Calculated properties

Calculations on CdZnF₄ (Cmmm) with PBEsol yield a calculated electronic band gap of 2.84 eV.